First-principles data

crystal	space group	system	theory	remark	result
PdPt3	Pm-3m	-	PBEsol	doubtful	density of states N(E) averaged over approximately EF ± 0.4 eV 1.494 states/eV per atom; mixing energy relative to Pd and Pt in the Fm-3m structure -21.45 meV atom⁻¹
PbO	P4/nmm	atomically thin sheet, number of layers: 2	rVV10	-	mean NN distance 2.361 Å; out-of-plane distance between the outermost atoms 7.496 Å; mean interlayer distance 5.080 Å
Ag₂NiSn	P4/nmm	(100) face, 4.2 Å thick film	PBEsol	-	mean NN distance 2.610 Å; slab thickness d between the centres of the outermost atoms 2.406 Å; shortest interatomic contact 2.521 Å
MgSiO3	R3c	(11-20) surface, 4.8 Å film	r2SCAN	-	ionization potential (IP) 6.55 eV
Mg₃SeTe₂	P6₃mc	(10-10) face, 7.8 Å thick film	HSE06@PBE	-	ionization potential (IP) 6.21 eV
Mg₃ZnO₄	Cmmm	neutral Mg vacancy (site 1 of 2), 32-atom simulation cell	PBE	-	total magnetization of the cell 2 Bohr magnetons; maximum atom-resolved spin moment 0.241 Bohr magnetons
AuIn	P4/mmm	(110) face, 7.8 Å thick film	WC	doubtful: it includes the strain energy of another functional's geometry	E_surf 0.45 J m⁻²
Li₂MgC₂O₆	P-1	-	PBEsol	doubtful	me* 1.83 mₑ